- β-silver aluminate, at 8 GPa: SevenNet-l3i5 (machine-learned potential) (remark: doubtful: it includes the strain energy of another functional's geometry) enthalpy relative to the I4mm structure -826.0 meV/atom